Simulation summary

Task: estimate the GGA-PBEsol result for Cu4Al4TeSe3S4 (space group P1).
Answer: average electron effective mass 0.17 mₑ

Q: What does r²SCAN give for monoclinic YLuW2N6 (space group #15)?
A: The average electron effective mass is 1.41 mₑ.

Task: estimate the GGA-PBEsol result for rhombohedral Ba2AuP (space group #160).
Answer: average electron effective mass 0.39 mₑ

Q: What does TM give for CsPbTlCl6 (space group P312)?
A: The average electron effective mass is 1.71 mₑ.

Task: estimate the DFT-LDA result for KFeGaH6 (space group C2).
Answer: average electron effective mass 1.20 mₑ

Task: estimate the r²SCAN result for monoclinic Ac4Cu3AgO4SeS3 (space group #8).
Answer: average electron effective mass 0.28 mₑ

Q: What does r²SCAN give for MgZn3C4N8 (space group R-3m)?
A: The average electron effective mass is 0.63 mₑ.

Q: What does GGA-PBEsol give for trigonal CsKNa2Te2 (space group #164)?
A: The average electron effective mass is 0.21 mₑ.

Q: What does r2SCAN+D3(BJ) give for monoclinic In2Ga4Te5Se (space group #8)?
A: The average electron effective mass is 0.20 mₑ.

Task: estimate the HSE06+D3(BJ) result for a two-dimensional crystal of rhombohedral ZrBrCl (space group #160) (3 layers thick).
Answer: average electron effective mass 0.79 mₑ

Q: What does DFT-LDA give for monoclinic SrS6 (space group #15) (remark: doubtful)?
A: The average electron effective mass is 0.59 mₑ.

Task: estimate the r²SCAN result for orthorhombic Al2PAs (space group #29).
Answer: average electron effective mass 0.17 mₑ